DFT results

With r²SCAN, we obtain for GeSb₃O₆ in P2₁ a rigidity modulus of 23 GPa and a Young's modulus (Y) of 54 GPa.